Simulation summary

SrZrSe3 (strontium zirconium selenide) in Pnma / DFT (r2SCAN) / bulk modulus: 49 GPa